Computed values

## AlScTeO₆ (space group P-31c), Sc vacancy (V_Sc)
r²SCAN with HSE06 band edges results
transition level above valence band (-2/-3): 2.13 eV
transition level below conduction band (-2/-3): 3.16 eV

## Na₃SbO₃ (space group I-43m), Sb vacancy (V_Sb)
r²SCAN with HSE06 band edges results
remark: further charges may be stable
transition level above valence band (+1/0): 1.35 eV
transition level below conduction band (+1/0): 2.73 eV
transition level above valence band (0/-1): 1.62 eV
transition level below conduction band (0/-1): 2.47 eV
transition level above valence band (-1/-2): 2.55 eV
transition level below conduction band (-1/-2): 1.54 eV

## AlYBa₂Se₅ (space group P-1), Ba-site La (La_Ba), on the 2i (0.13, 0.48, 0.29) site
HSE06 results
transition level above valence band (+1/0): 2.48 eV
transition level below conduction band (+1/0): 0.05 eV

## InMg₂AgS₄ (space group I-42m), Mg-site Li (Li_Mg)
r²SCAN with HSE06 band edges results
remark: further charges may be stable
transition level above valence band (0/-1): 0.80 eV
transition level below conduction band (0/-1): 2.02 eV